BiSbGa2Te6 (space group Pm, No. 6), ultrathin sheet, 1 monolayer / HSE06@PBE (remark: doubtful) / ionization energy: 4.97 eV
titanium oxide (TiO2) (space group Pnma, No. 62), (010) face, 5.7 Å thick / PBE+U / ionization energy: 7.65 eV; vs observed: TiO2 (phase not stated): ionisation energy = 7.3 eV